Simulation summary

Crystal; Case; Method; Remark; High-frequency dielectric constant along a; b-axis optical permittivity; ε_∞ along c
TiO2 in the rutile structure with Ti partially replaced by B and Ta (1 and 1, respectively, in 8 formula units); minimum-energy configuration among those examined, no residual stress, sp. gr. P1, rutile parent-cell axes (a ≤ b); PBEsol on r2SCAN+rVV10 geometries; this method missed its lab check; 6.15; 6.33; 7.25
Zr-substituted perovskite SrTiO3 (3 Zr on Ti sites per 8 formula units); space group P1, single quasi-random configuration, relaxed stress-free cell, referred to pseudocubic axes a ≤ b ≤ c; DFT (LDA); the same calculation in PBEsol on the r2SCAN+rVV10 structure missed its lab check; 5.45; 5.47; 5.49
a (111) superlattice of perovskite SrTiO3 and SrZrO3; 2 and 2 cation planes in turn, stress-free, space group Pc, pseudocubic axes a ≤ b ≤ c; DFT (LDA); the same calculation in PBEsol on the r2SCAN+rVV10 structure missed its lab check; 5.38; 5.40; 5.40
rutile-structured TiO2 with 2 neodymium substituted for titanium and 1 missing oxygen atom per 8 formula units; minimum-energy configuration among those examined, no residual stress, sp. gr. P1, rutile parent-cell axes (a ≤ b); DFT-PBEsol; "the same calculation in PBEsol on the r2SCAN+rVV10 structure missed its lab check; the rutile cell is partly reconstructed"; 5.03; 4.95; 5.49
Ti-site co-substituted CaTiO3 perovskite (1 Al + 1 Ta, 8-f.u. cell); lowest-energy configuration found, zero stress, space group P-1, pseudocubic axes with a ≤ b ≤ c; DFT (LDA); the same calculation in PBEsol on the r2SCAN+rVV10 structure missed its lab check; 5.79; 5.83; 5.82
rock-salt SrO; stress-free, space group Fm-3m, pseudocubic axes a ≤ b ≤ c; DFT-PBEsol; the same calculation in PBEsol on the r2SCAN+rVV10 structure missed its lab check; 3.87; 3.87; 3.87
perovskite SrTiO3 with 4 Ba for Sr in 8 formula units; one quasi-random cell, stress-free, space group Cc, pseudocubic axes a ≤ b ≤ c; PBEsol on r2SCAN+rVV10 geometries; this method missed its lab check; 6.14; 6.14; 6.09
Ca2TiO4 in the Ruddlesden-Popper structure; stress-free, space group Pbca, the ideal Ruddlesden-Popper cell's axes a ≤ b; PBEsol on r2SCAN+rVV10 geometries; this method missed its lab check; 5.15; 5.15; 4.84